Computed values

RPBE+D3 gives AgAu intermetallic [P4/mmm] (1:1 superlattice) a D(E) averaged from about 0.4 eV below to about 0.4 eV above E_F of 0.256 states/eV per atom.
DFT (PBEsol) gives CoNiAgCuSn₄ [Pm] (2:2 superlattice) (remark: doubtful: the k-mesh, or the interpolation on it, may be too coarse) a D(E) averaged from about 0.4 eV below to about 0.4 eV above E_F of 0.508 states/eV per atom.
DFT (r2SCAN) predicts that MoReS₂Se₂ [Cm] has a D(E) averaged from about 0.4 eV below to about 0.4 eV above E_F of 0.382 states/eV per atom.
DFT (PBE) gives TaNbPSbS₂ [Pm] (2:2 superlattice) (remark: doubtful: the average over energy may be far from the value at the Fermi level itself, and can even change the other way) a D(E) averaged from about 0.4 eV below to about 0.4 eV above E_F of 0.388 states/eV per atom.